Computed values

Compound & Space group & System & Method & Remark & Result \\
\hline
bare anatase TiO2(101) & - & surface Ti atom (bonded to 5 O, and to F of the adsorbate; 0.6 Å below the adsorbate-free surface's top heavy atom) beside reacted SiF4 (split into F3Si (on O and Ti) and F (on Ti)), coverage 0.86 per nm² & HSE06 ΔSCF on r2SCAN+rVV10 geometries & its lab check passed, but had no case like this; its calibration, in a metal, may not carry over; other products may be lower; less sure, as electrons probably drifted into a level that the hole pulls down; less sure for a transition metal in a compound & core-level Ti 2p3/2 binding energy (from the vacuum level of the adsorbate-free surface, calibrated to one measured line) 464.23 eV \\
aluminum nitride (AlN) & P6$_{3}$mc & substitutional Fe on the Al site at a perfect basal ⟨a⟩ screw dislocation, Burgers vector 1/3⟨11-20⟩, line along ⟨11-20⟩, core structure: shuffle set, in the middle of a six-membered ring, one defect per 12.4 Å of line & HSE06 on r2SCAN geometries & the same calculation in r2SCAN missed its lab check in Si & binding energy to the dislocation (positive if they attract, Fermi level 0.27 eV above the valence band) 1.01 eV; binding energy to the dislocation (positive if they attract, Fermi level 5.28 eV above the valence band) 1.33 eV \\
copper (Cu) & Fm$\bar{3}$m & cleavage along a (100) plane doped with Ca at Cu sites, Ca areal density 3.92 nm⁻², i.e. 1 per 4 in-plane primitive cells, uncharged cell, interlayer spacing 1.79 Å at the cut & r2SCAN+rVV10 on r2SCAN geometries & the same calculation in r2SCAN missed its lab check & change in the relaxed work of separation per Ca atom (its segregation energy from the crystal to the new surface, negative if it embrittles) -2.81 eV; relative change in the relaxed work of separation (from the pure crystal's) -43.3 % \\
monoclinic hafnium oxide & P2$_{1}$/c & W-vacancy pair (W$_\text{Hf}$–v$_\text{Hf}$), M$_{tot}$ = 1 μ_B at q = -1, M$_{tot}$ = 0 μ_B at q = -2 & HISS & one charge is never the lowest (negative U); the host also self-traps holes; from an extrapolated curve; such barriers missed their lab check, and real ones can be far lower & classical capture barrier from the configuration-coordinate curves (hole capture at charge -2) 0.04 eV \\